[PBE0-D3(BJ)/SMD//B3LYP-D4] aqueous-phase scission of the aluminum–oxygen bond in Al(OH)F(H₂O)-OAl(OH)₂(H₂O) (a molecular model for Al₂O₃) by H₃PO₄, 3 further explicit waters, etchant at 1 mol/L, a path on which the metal first binds the new group (remark: this method missed its lab check; includes the metal's uptake of water; the metal may hold too few waters; forms with a further bridge, which can be much lower, were left out): G_rel of the reactant complex (RC) at 25 °C, with the infinitely separated reactants set to zero = -31.4 kJ mol⁻¹, ΔG‡(TS1) vs. separated reactants (Al–O formation, 25 °C) = -7.1 kJ mol⁻¹, Gibbs free energy change from the separated reactants to the bond-intact intermediate bearing a new non-water ligand on the metal center at 25 °C = -66.6 kJ mol⁻¹, ΔG‡ of the second TS (Al–O scission with H transfer, 25 °C) measured from the separated reactants = -22.8 kJ mol⁻¹, Gibbs free energy change from the separated reactants to the product complex at 25 °C = -43.1 kJ mol⁻¹
[ωB97M-V/C-PCM//B3LYP-D4] the aqueous cleavage of the Si-O bond of Si(OSiH3)(OH)2-OSiH3 (a cluster model of SiO2) by two HF, 3 further explicit waters, etchant at 1 mol/L, its parts already together, associative path (remark: this method missed its lab check): G_rel of the reactant complex (RC) at 25 °C, with the infinitely separated reactants set to zero = 36.3 kJ mol⁻¹, G_rel of the Si–F bond-forming, H-transfer transition state TS1 (25 °C, zero at separated reactants) = 70.2 kJ mol⁻¹, free-energy difference at 25 °C (first intermediate, an adduct, minus separated reactants) = 52.6 kJ mol⁻¹, Gibbs free energy of the second intermediate (adduct) relative to the separated reactants at 25 °C = 44.4 kJ mol⁻¹, G_rel of the 3rd TS (Si-O bond-breaking step, T = 25 °C, zero at isolated reactants) = 44.9 kJ mol⁻¹, Gibbs free energy change from the separated reactants to the product complex at 25 °C = 17.2 kJ mol⁻¹
[PBE0-D3(BJ)/SMD//B3LYP-D4] Si-Ge scission by HF with HCl (aqueous, SiGe modeled as the cluster Si(GeH₃)(OH)₂-GeH₃), 3 further explicit waters, etchant at 1 mol/L, its parts already together, associative path (remark: this method missed its lab check): G_rel of the reactant complex (RC) at 25 °C, with the infinitely separated reactants set to zero = 13.0 kJ mol⁻¹, G_rel of the Si–F bond-forming, H-transfer transition state TS1 (25 °C, zero at separated reactants) = 70.2 kJ mol⁻¹, free-energy difference at 25 °C (first intermediate, an adduct, minus separated reactants) = 59.0 kJ mol⁻¹, ΔG‡(TS2) with respect to the separated reactants for Si–Ge bond scission at 25 °C = 75.0 kJ mol⁻¹, relative Gibbs energy ΔG of INT2 (bond cleaved, incoming group bound to the central atom, 25 °C, separated reactants as zero) = 60.4 kJ mol⁻¹, Gibbs free energy change from the separated reactants to the product complex at 25 °C = -79.6 kJ mol⁻¹
[PBE0-D3(BJ)/SMD//B3LYP-D4] aqueous-phase H₂O₂ oxidation of the SiF₃-Si(SiH₃)₃ cluster model of Si at its Si-Si bond, 3 further explicit waters, etchant at 1 mol/L, multistep oxidation (remark: this method missed its lab check): G_rel of the reactant complex (RC) at 25 °C, with the infinitely separated reactants set to zero = 33.9 kJ mol⁻¹, G_rel of the Si–O bond-forming, H-transfer transition state TS1 (25 °C, zero at separated reactants) = 31.6 kJ mol⁻¹, Gibbs energy of the addition intermediate at 25 °C measured from the isolated reactants = 26.8 kJ mol⁻¹, Gibbs energy at 25 °C of the second activated complex (formation of Si–O, scission of Si–Si and O–O, transfer of hydrogen) taking the separated reactants as zero = 42.2 kJ mol⁻¹, Gibbs free energy change from the separated reactants to the product complex at 25 °C = -469.9 kJ mol⁻¹
[ωB97M-V/SMD//B3LYP-D4] oxidation of the Ge–H bond in the germanium cluster model Ge(GeH₃)₃-H by HO₂⁻ in water, 3 further explicit waters, etchant at 1 mol/L, one-step oxidation (remark: this method missed its lab check): G_rel of the reactant complex (RC) at 25 °C, with the infinitely separated reactants set to zero = 14.1 kJ mol⁻¹, Gibbs free energy change from the separated reactants to the product complex at 25 °C = -329.7 kJ mol⁻¹
[ωB97M-V/C-PCM//B3LYP-D4] aqueous-phase scission of the yttrium–oxygen bond in YF₂(H₂O)-OY(OH)₂(H₂O) (a molecular model for Y₂O₃) by HF, 3 further explicit waters, etchant at 1 mol/L, a path on which the metal first binds the new group (remark: this method missed its lab check; includes the metal's uptake of water; the metal may hold too few waters; forms with a further bridge, which can be much lower, were left out): G_rel of the reactant complex (RC) at 25 °C, with the infinitely separated reactants set to zero = -145.6 kJ mol⁻¹, ΔG‡(TS1) vs. separated reactants (Y–F formation, 25 °C) = -134.4 kJ mol⁻¹, free-energy difference at 25 °C (first intermediate, with the bond intact and a non-water entering group attached to the metal, minus separated reactants) = -169.0 kJ mol⁻¹, Gibbs free energy change at 25 °C from the separated reactants to the second intermediate, with the bond intact and a new non-water ligand on the metal center = -109.1 kJ mol⁻¹, G_rel of the 3rd TS (Y-O bond-breaking step, T = 25 °C, zero at isolated reactants) = -106.5 kJ mol⁻¹, Gibbs free energy change from the separated reactants to the product complex at 25 °C = -89.1 kJ mol⁻¹
[r²SCAN-D4/SMD//B3LYP-D4] Ga-O hydrolysis step in acidic wet etching of Ga₂O₃ (modeled by the Ga(OH)₂(H₂O)-OGa(OH)₂(H₂O) cluster) with aqueous H₃O⁺, 3 further explicit waters, etchant at 1 mol/L, hydrolysis (remark: this method missed its lab check; includes the metal's uptake of water; the metal may hold too few waters; forms with a further bridge, which can be much lower, were left out): G_rel of the reactant complex (RC) at 25 °C, with the infinitely separated reactants set to zero = -23.0 kJ mol⁻¹, ΔG(separated reactants → TS) at 25 °C for Ga–O rupture = 12.1 kJ mol⁻¹, Gibbs free energy change from the separated reactants to the product complex at 25 °C = -11.4 kJ mol⁻¹
[ωB97M-V/SMD//B3LYP-D4] aqueous cleavage of the Si-O bond of Si(OH)3-OH by OH⁻, 3 further explicit waters, etchant at 1 mol/L, associative path (remark: this method missed its lab check): G_rel of the reactant complex (RC) at 25 °C, with the infinitely separated reactants set to zero = -9.1 kJ mol⁻¹, ΔG‡(TS1) vs. separated reactants (Si–O formation, 25 °C) = 40.3 kJ mol⁻¹, Gibbs energy of the addition intermediate at 25 °C measured from the isolated reactants = 11.8 kJ mol⁻¹, ΔG‡(TS2) with respect to the separated reactants for Si–O bond scission at 25 °C = 37.3 kJ mol⁻¹, Gibbs free energy change from the separated reactants to the product complex at 25 °C = -11.2 kJ mol⁻¹
[LC-ωPBE-D3(BJ)/SMD//B3LYP-D4] Si–O bond scission in aqueous Si(OSiH₃)₂(OH)-OSiH₃, a molecular model of SiO₂, by H2O with the aid of NH₃, 3 further explicit waters, etchant at 1 mol/L, associative path (remark: this method missed its lab check): G_rel of the reactant complex (RC) at 25 °C, with the infinitely separated reactants set to zero = 11.9 kJ mol⁻¹, G_rel of the Si–O bond-forming, H-transfer transition state TS1 (25 °C, zero at separated reactants) = 56.7 kJ mol⁻¹, Gibbs energy of the addition intermediate at 25 °C measured from the isolated reactants = 33.1 kJ mol⁻¹, ΔG‡(TS2) with respect to the separated reactants for Si–O bond scission at 25 °C = 59.0 kJ mol⁻¹, Gibbs free energy change from the separated reactants to the product complex at 25 °C = 20.6 kJ mol⁻¹
[r²SCAN-D4/SMD//B3LYP-D4] H₃O⁺-assisted hydrolysis of Si(CH₃)₂(OH)–OSi(OH)₃ (a cluster mimicking low-k organosilica) at the Si–O bond in water, 3 further explicit waters, etchant at 1 mol/L, associative path (remark: this method missed its lab check; probably too high, as the hydronium must stay beside the bond): G_rel of the reactant complex (RC) at 25 °C, with the infinitely separated reactants set to zero = 13.9 kJ mol⁻¹, Gibbs energy of the addition intermediate at 25 °C measured from the isolated reactants = 88.6 kJ mol⁻¹, ΔG‡(TS2) with respect to the separated reactants for Si–O bond scission at 25 °C = 100.0 kJ mol⁻¹, Gibbs free energy change from the separated reactants to the product complex at 25 °C = 43.7 kJ mol⁻¹
[r²SCAN-D4/SMD//B3LYP-D4] the aqueous cleavage of the B-O bond of [B(OH)2F-OSiH3]⁻ (a cluster model of borosilicate glass) by water (helped by H3PO4), 3 further explicit waters, etchant at 1 mol/L, dissociative path (remark: this method missed its lab check): G_rel of the reactant complex (RC) at 25 °C, with the infinitely separated reactants set to zero = -7.3 kJ mol⁻¹, Gibbs energy of the first transition state relative to the separated reactants (B-O breaks, 25 °C) = 15.9 kJ/mol, free energy of the bond-cleaved intermediate (no replacement group bound) with respect to the isolated reactants at 25 °C = -10.4 kJ mol⁻¹, relative free energy of TS2 at 25 °C (B-O bond formation, separated reactants taken as zero) = 16.3 kJ mol⁻¹, Gibbs free energy change from the separated reactants to the product complex at 25 °C = -2.8 kJ mol⁻¹
[LC-ωPBE-D3(BJ)/SMD//B3LYP-D4] the aqueous cleavage of the Si-Si bond of Si(SiH3)(OH)2-SiH3 (a cluster model of silicon) by acid hydrolysis with H3O⁺, 3 further explicit waters, etchant at 1 mol/L, direct path with no adduct (remark: this method missed its lab check; probably too high, as the hydronium must stay beside the bond): G_rel of the reactant complex (RC) at 25 °C, with the infinitely separated reactants set to zero = 32.5 kJ mol⁻¹, free-energy barrier from the separated reactants for Si–O bond formation and Si–Si bond cleavage with 3 hydrogen transfers at 25 °C = 152.3 kJ mol⁻¹, Gibbs free energy change from the separated reactants to the product complex at 25 °C = -55.1 kJ mol⁻¹
[r²SCAN-D4/SMD//B3LYP-D4] aqueous oxidation of the Si-Si bond of SiH2-SiH2 in the ring SiH2(SiH2)3 (a cluster model of amorphous silicon) by HO2⁻, 3 further explicit waters, etchant at 1 mol/L, multistep oxidation (remark: this method missed its lab check): G_rel of the reactant complex (RC) at 25 °C, with the infinitely separated reactants set to zero = 17.6 kJ mol⁻¹, ΔG‡(TS1) vs. separated reactants (Si–O formation, 25 °C) = 23.1 kJ mol⁻¹, Gibbs energy at 25 °C of intermediate 1 (bond not yet cleaved) with respect to the infinitely separated reactants = -1.1 kJ mol⁻¹, G_rel of the second TS (Si–Si bond rupture, 25 °C, zero at the isolated reactants) = 16.5 kJ mol⁻¹, second-intermediate free energy ΔG measured from the separate reactants at 25 °C (bond ruptured, nothing bound in its place) = -8.8 kJ mol⁻¹, Gibbs energy of the third transition state relative to the separated reactants (Si-O forms and O-O breaks, 25 °C) = 1.1 kJ/mol
[ωB97M-V/C-PCM//B3LYP-D4] Si–Si bond-breaking reaction of F⁻ with SiH(GeH₃)(SiH₃)-SiH₃, a cluster model for SiGe, in water, 3 further explicit waters, etchant at 1 mol/L, associative path (remark: this method missed its lab check): G_rel of the reactant complex (RC) at 25 °C, with the infinitely separated reactants set to zero = 48.0 kJ mol⁻¹, ΔG‡(TS1) vs. separated reactants (Si–F formation, 25 °C) = 49.3 kJ mol⁻¹, free-energy difference at 25 °C (first intermediate, an adduct, minus separated reactants) = 41.1 kJ mol⁻¹, relative Gibbs energy ΔG of INT2 (bond cleaved, incoming group bound to the central atom, 25 °C, separated reactants as zero) = 94.7 kJ mol⁻¹, ΔG‡ of TS3 for Si–O formation with H transfer at 25 °C, measured from the separated reactants = 105.3 kJ mol⁻¹, Gibbs free energy change from the separated reactants to the product complex at 25 °C = -29.3 kJ mol⁻¹
[ωB97M-V/SMD//B3LYP-D4] the aqueous cleavage of the Ge-Ge bond of GeH2(GeH3)-GeH3 (a cluster model of germanium) by water (helped by F⁻), 3 further explicit waters, etchant at 1 mol/L, direct path with no adduct (remark: this method missed its lab check): G_rel of the reactant complex (RC) at 25 °C, with the infinitely separated reactants set to zero = 25.5 kJ mol⁻¹, ΔG(INT) relative to isolated reactants (bond cleaved, new group on central atom, T = 25 °C) = 144.0 kJ mol⁻¹, relative Gibbs energy of TS2 (2 H transfers, 25 °C, separated reactants = 0) = 150.9 kJ mol⁻¹, Gibbs free energy change from the separated reactants to the product complex at 25 °C = 47.7 kJ mol⁻¹
[LC-ωPBE-D3(BJ)/SMD//B3LYP-D4] attack by HF₂⁻(aq) on the SiON model cluster Si(NHSiH₃)(OSiH₃)(OH)-NHSiH₃ with rupture of the Si–N bond, 3 further explicit waters, etchant at 1 mol/L, associative path (remark: this method missed its lab check): G_rel of the reactant complex (RC) at 25 °C, with the infinitely separated reactants set to zero = 24.4 kJ mol⁻¹, ΔG‡(TS1) vs. separated reactants (Si–F formation, 25 °C) = 51.0 kJ mol⁻¹, free-energy difference at 25 °C (first intermediate, an adduct, minus separated reactants) = 31.9 kJ mol⁻¹, relative Gibbs energy of TS2 (2 H transfers, 25 °C, separated reactants = 0) = 43.2 kJ mol⁻¹, Gibbs free energy of the second intermediate (adduct) relative to the separated reactants at 25 °C = 11.4 kJ mol⁻¹, relative Gibbs energy of intermediate 3 (adduct, 25 °C, separated reactants = 0) = 12.1 kJ mol⁻¹
[LC-ωPBE-D3(BJ)/SMD//B3LYP-D4] Si–Si backbond rupture by OH⁻ in an aqueous medium at a Si(100) site modeled as SiH(OH)-Si on an edge of a Si10 cage with H termination, 3 further explicit waters, etchant at 1 mol/L, associative path (remark: this method missed its lab check): G_rel of the reactant complex (RC) at 25 °C, with the infinitely separated reactants set to zero = -15.9 kJ mol⁻¹, G_rel of the Si–O bond-forming, H-transfer transition state TS1 (25 °C, zero at separated reactants) = 43.9 kJ mol⁻¹, free-energy difference at 25 °C (first intermediate, an adduct, minus separated reactants) = 15.9 kJ mol⁻¹, G_rel of the second TS (Si–Si bond rupture, 25 °C, zero at the isolated reactants) = 32.8 kJ mol⁻¹, relative Gibbs energy ΔG of INT2 (bond cleaved, incoming group bound to the central atom, 25 °C, separated reactants as zero) = 3.7 kJ mol⁻¹, free energy of the H-transfer transition state TS3 relative to the isolated reactants at 25 °C = 12.6 kJ mol⁻¹
[r²SCAN-D4/SMD//B3LYP-D4] attack of H₃PO₄(aq) that breaks the Si–N bond of Si(OH)₃-NH₂ (a cluster representing silicon nitride), 1 further explicit water, etchant at 1 mol/L, associative path (remark: this method missed its lab check): G_rel of the reactant complex (RC) at 25 °C, with the infinitely separated reactants set to zero = -25.6 kJ mol⁻¹, ΔG‡(TS1) vs. separated reactants (Si–O formation, 25 °C) = -14.2 kJ mol⁻¹, Gibbs energy of the addition intermediate at 25 °C measured from the isolated reactants = -45.3 kJ mol⁻¹, ΔG‡ of the second TS (Si–N scission with H transfer, 25 °C) measured from the separated reactants = -20.1 kJ mol⁻¹, Gibbs free energy change from the separated reactants to the product complex at 25 °C = -88.3 kJ mol⁻¹
[ωB97M-V/C-PCM//B3LYP-D4] aqueous-phase oxidative attack of H₂O₂ on the Ge–Ge bond of a GeH(GeH₃)₂-GeH₃ cluster representing germanium, 3 further explicit waters, etchant at 1 mol/L, one-step oxidation (remark: this method missed its lab check): G_rel of the reactant complex (RC) at 25 °C, with the infinitely separated reactants set to zero = 40.8 kJ mol⁻¹, Gibbs free energy change from the separated reactants to the product complex at 25 °C = -303.6 kJ mol⁻¹
[PBE0-D3(BJ)/SMD//B3LYP-D4] Ge(OH)₂F–OGe(OH)₃ + H2O (aqueous Ge–O cleavage, GeO₂ cluster model), 3 further explicit waters, in pure water, associative path (remark: this method missed its lab check): G_rel of the reactant complex (RC) at 25 °C, with the infinitely separated reactants set to zero = -4.9 kJ mol⁻¹, ΔG‡(TS1) vs. separated reactants (Ge–O formation, 25 °C) = 13.2 kJ mol⁻¹, free-energy difference at 25 °C (first intermediate, an adduct, minus separated reactants) = 2.8 kJ mol⁻¹, Gibbs free energy of the second intermediate (adduct) relative to the separated reactants at 25 °C = 5.8 kJ mol⁻¹, free energy of the H-transfer transition state TS3 relative to the isolated reactants at 25 °C = 4.3 kJ mol⁻¹, relative Gibbs energy of intermediate 3 (adduct, 25 °C, separated reactants = 0) = 11.0 kJ mol⁻¹
[LC-ωPBE-D3(BJ)/SMD//B3LYP-D4] rupture of the Si–N bond of Si(NHSiH₃)₃-NH₂ (a molecular model of silicon nitride) by a water molecule aided by the H₂PO₄⁻ anion under aqueous conditions, 3 further explicit waters, etchant at 1 mol/L, associative path (remark: this method missed its lab check): G_rel of the reactant complex (RC) at 25 °C, with the infinitely separated reactants set to zero = 11.7 kJ mol⁻¹, G_rel of the Si–O bond-forming, H-transfer transition state TS1 (25 °C, zero at separated reactants) = 39.5 kJ mol⁻¹, Gibbs energy of the addition intermediate at 25 °C measured from the isolated reactants = 3.3 kJ mol⁻¹, Gibbs free energy change from the separated reactants to the product complex at 25 °C = -54.2 kJ mol⁻¹
[ωB97M-V/SMD//B3LYP-D4] wet-chemical Si-Si bond oxidation by aqueous peracetic acid in a SiH₂F-SiH₃ cluster representing silicon, 3 further explicit waters, etchant at 1 mol/L, multistep oxidation (remark: this method missed its lab check): G_rel of the reactant complex (RC) at 25 °C, with the infinitely separated reactants set to zero = 22.3 kJ mol⁻¹, ΔG(separated reactants → TS1) for Si-O formation with 2 H transfers at 25 °C = 37.9 kJ mol⁻¹, Gibbs energy of the addition intermediate at 25 °C measured from the isolated reactants = 36.0 kJ mol⁻¹, Gibbs free energy of TS2 (Si–O bond formation, Si–Si and O–O bond cleavage, 2 H transfers) relative to the separated reactants at 25 °C = 76.2 kJ mol⁻¹, Gibbs free energy change from the separated reactants to the product complex at 25 °C = -517.6 kJ mol⁻¹
[ωB97M-V/C-PCM//B3LYP-D4] the aqueous cleavage of the In-Sb bond of In(OH)2(H2O)-SbH2 (a cluster model of InSb) by acid hydrolysis with H3O⁺, 3 further explicit waters, etchant at 1 mol/L, hydrolysis (remark: this method missed its lab check; includes the metal's uptake of water; the metal may hold too few waters): G_rel of the reactant complex (RC) at 25 °C, with the infinitely separated reactants set to zero = -36.6 kJ mol⁻¹, Gibbs energy of the first transition state relative to the separated reactants (3 H transfers, 25 °C) = 90.5 kJ/mol, free energy of the intermediate with respect to the isolated reactants at 25 °C (bond unbroken, no new group on the metal center except water) = 57.1 kJ mol⁻¹, ΔG‡(TS2) with respect to the separated reactants for In–Sb bond scission at 25 °C = 74.7 kJ mol⁻¹, Gibbs free energy change from the separated reactants to the product complex at 25 °C = 47.3 kJ mol⁻¹
[r²SCAN-D4/SMD//B3LYP-D4] H₃O⁺-mediated hydrolysis of the Si–C bond of the SiC or SiCO model cluster Si(OH)₃-CH₂CH₂SiH₃ in water, 3 further explicit waters, etchant at 1 mol/L, dissociative path (remark: this method missed its lab check; probably too high, as the hydronium must stay beside the bond): G_rel of the reactant complex (RC) at 25 °C, with the infinitely separated reactants set to zero = 19.8 kJ mol⁻¹, Gibbs energy of the first transition state relative to the separated reactants (Si-C breaks and 2 H transfers, 25 °C) = 174.5 kJ/mol, free energy of the bond-cleaved intermediate (no replacement group bound) with respect to the isolated reactants at 25 °C = 90.0 kJ mol⁻¹, Gibbs free energy change from the separated reactants to the product complex at 25 °C = -62.8 kJ mol⁻¹
[PBE0-D3(BJ)/SMD//B3LYP-D4] aqueous Si–N hydrolysis of the Si(OH)₃-NHSi(OH)₃ cluster model of SiN_x with water as the attacking species, 3 further explicit waters, in pure water, associative path (remark: this method missed its lab check): G_rel of the reactant complex (RC) at 25 °C, with the infinitely separated reactants set to zero = 2.0 kJ mol⁻¹, ΔG‡(TS1) vs. separated reactants (Si–O formation, 25 °C) = 63.9 kJ mol⁻¹, free-energy difference at 25 °C (first intermediate, an adduct, minus separated reactants) = 59.6 kJ mol⁻¹, relative Gibbs energy of TS2 (2 H transfers, 25 °C, separated reactants = 0) = 63.6 kJ mol⁻¹, Gibbs free energy of the second intermediate (adduct) relative to the separated reactants at 25 °C = 21.3 kJ mol⁻¹, G_rel of the 3rd TS (Si-N bond-breaking step, T = 25 °C, zero at isolated reactants) = 25.5 kJ mol⁻¹
[DLPNO-CCSD(T)/CBS//B3LYP-D4 plus ωB97M-V/SMD solvation] F⁻-induced Si–C bond scission in Si(OH)F₂–CH₃ (low-k SiCOH cluster model) in aqueous solution, 3 further explicit waters, etchant at 1 mol/L, associative path (remark: this method missed its lab check): G_rel of the reactant complex (RC) at 25 °C, with the infinitely separated reactants set to zero = 23.5 kJ mol⁻¹, ΔG‡(TS1) vs. separated reactants (Si–F formation, 25 °C) = 27.8 kJ mol⁻¹, Gibbs energy of the addition intermediate at 25 °C measured from the isolated reactants = 14.7 kJ mol⁻¹, Gibbs energy of the second transition state relative to the separated reactants (Si-O forms, Si-C breaks and H transfer, 25 °C) = 161.5 kJ/mol, Gibbs free energy change from the separated reactants to the product complex at 25 °C = -92.4 kJ mol⁻¹
[r²SCAN-D4/SMD//B3LYP-D4] the aqueous cleavage of the Si-O bond of Si(OH)F2-OH by HF2⁻, 3 further explicit waters, etchant at 1 mol/L, associative path (remark: this method missed its lab check): G_rel of the reactant complex (RC) at 25 °C, with the infinitely separated reactants set to zero = -6.7 kJ mol⁻¹, ΔG‡(TS1) vs. separated reactants (Si–F formation, 25 °C) = 11.6 kJ mol⁻¹, free-energy difference at 25 °C (first intermediate, an adduct, minus separated reactants) = -13.0 kJ mol⁻¹, G_rel of the second TS (H transfer and Si–O bond formation, 25 °C, zero at the isolated reactants) = 20.8 kJ mol⁻¹, Gibbs free energy of the second intermediate (adduct) relative to the separated reactants at 25 °C = 7.8 kJ mol⁻¹, ΔG(TS3, Si–O cleavage + H transfer) vs. separated reactants at 25 °C = 20.8 kJ mol⁻¹
[PBE0-D3(BJ)/SMD//B3LYP-D4] the aqueous cleavage of the Si-Si bond of Si(SiH3)F2-SiH3 (a cluster model of silicon) by HF, 4 further explicit waters, etchant at 1 mol/L, associative path (remark: this method missed its lab check): G_rel of the reactant complex (RC) at 25 °C, with the infinitely separated reactants set to zero = 28.3 kJ mol⁻¹, G_rel of the Si–F bond-forming, H-transfer transition state TS1 (25 °C, zero at separated reactants) = 29.9 kJ mol⁻¹, Gibbs energy of the addition intermediate at 25 °C measured from the isolated reactants = 18.3 kJ mol⁻¹, Gibbs free energy change from the separate reactants to transition state 2 (Si–Si bond rupture with 2 H transfers) at 25 °C = 74.4 kJ mol⁻¹, Gibbs free energy change from the separated reactants to the product complex at 25 °C = -78.9 kJ mol⁻¹
[LC-ωPBE-D3(BJ)/SMD//B3LYP-D4] Ge-H oxidation in Ge(SiH₃)₂F-H (SiGe model cluster) by CH3COOOH(aq), 3 further explicit waters, etchant at 1 mol/L, multistep oxidation (remark: this method missed its lab check): G_rel of the reactant complex (RC) at 25 °C, with the infinitely separated reactants set to zero = 19.6 kJ mol⁻¹, Gibbs energy of the addition intermediate at 25 °C measured from the isolated reactants = 20.8 kJ mol⁻¹, Gibbs energy of the second transition state relative to the separated reactants (Ge-O forms, H-O forms, Ge-H breaks and O-O breaks, 25 °C) = 148.8 kJ/mol, Gibbs free energy change from the separated reactants to the product complex at 25 °C = -371.9 kJ mol⁻¹
[PBE0-D3(BJ)/SMD//B3LYP-D4] Si–H cleavage reaction of Si(OH)F₂-H with HF₂⁻ in water, 3 further explicit waters, etchant at 1 mol/L, associative path (remark: this method missed its lab check): G_rel of the reactant complex (RC) at 25 °C, with the infinitely separated reactants set to zero = 10.3 kJ mol⁻¹, free-energy difference at 25 °C (first intermediate, an adduct, minus separated reactants) = -5.5 kJ mol⁻¹, G_rel of the second TS (H transfer and Si–F bond formation, 25 °C, zero at the isolated reactants) = 35.5 kJ mol⁻¹, Gibbs free energy of the second intermediate (adduct) relative to the separated reactants at 25 °C = 32.9 kJ mol⁻¹, Gibbs energy of the third transition state relative to the separated reactants (Si-H breaks and H transfer, 25 °C) = 40.3 kJ/mol, Gibbs free energy change from the separated reactants to the product complex at 25 °C = -95.9 kJ mol⁻¹
[ωB97M-V/C-PCM//B3LYP-D4] H₃PO₄-assisted hydrolysis of the Si–N bond in the silicon nitride cluster model Si(NH₂)₃-NHSi(NH₂)₃ in aqueous solution, 3 further explicit waters, etchant at 1 mol/L, associative path (remark: this method missed its lab check): G_rel of the reactant complex (RC) at 25 °C, with the infinitely separated reactants set to zero = -15.5 kJ mol⁻¹, ΔG‡(TS1) vs. separated reactants (Si–O formation, 25 °C) = 20.1 kJ mol⁻¹, free-energy difference at 25 °C (first intermediate, an adduct, minus separated reactants) = -2.2 kJ mol⁻¹, Gibbs free energy of the second intermediate (adduct) relative to the separated reactants at 25 °C = -21.6 kJ mol⁻¹, free energy of the H-transfer transition state TS3 relative to the isolated reactants at 25 °C = 3.1 kJ mol⁻¹, relative Gibbs energy of intermediate 3 (adduct, 25 °C, separated reactants = 0) = -40.1 kJ mol⁻¹
[LC-ωPBE-D3(BJ)/SMD//B3LYP-D4] aqueous Si-Si cleavage reaction between HF and the Si(OH)₃-SiH₂OH cluster model of silicon, 3 further explicit waters, etchant at 1 mol/L, associative path (remark: this method missed its lab check): G_rel of the reactant complex (RC) at 25 °C, with the infinitely separated reactants set to zero = 17.5 kJ mol⁻¹, G_rel of the Si–F bond-forming, H-transfer transition state TS1 (25 °C, zero at separated reactants) = 55.2 kJ mol⁻¹, free-energy difference at 25 °C (first intermediate, an adduct, minus separated reactants) = 34.0 kJ mol⁻¹, G_rel of the second TS (Si–Si bond rupture, 25 °C, zero at the isolated reactants) = 98.5 kJ mol⁻¹, relative Gibbs energy ΔG of INT2 (bond cleaved, incoming group bound to the central atom, 25 °C, separated reactants as zero) = 64.7 kJ mol⁻¹, G(TS3, 2 H transfers) − ΣG(isolated reactants) at 25 °C = 74.1 kJ mol⁻¹